First-principles data

At the HISS level, a Ga vacancy (V_Ga) near the interface of an a-Al2O3 film on a-InGaZnO4 (2.2 Å into the amorphous InGaZnO4 from interface 1) (remark: one site in one model; an unsure charge correction; the same calculation in HSE06 missed its lab check) shows a Fermi level above the amorphous InGaZnO4 VBM at which charge states -1 and -3 have equal formation energy of 2.39 eV.

At the TASK level, an O vacancy with added N near the interface of amorphous SiO2 on amorphous InGaZnO4 (6.4 Å into the amorphous InGaZnO4 from interface 1) (remark: one site in one model; a metastable level in HSE06; the glass itself may hold the carrier; the defect moves or rebonds away from this site; includes a wider rearrangement of the stack; an unsure charge correction; the same calculation in HSE06 missed its lab check) shows a Fermi level above the amorphous InGaZnO4 VBM at which charge states +4 and +3 have equal formation energy of 2.19 eV.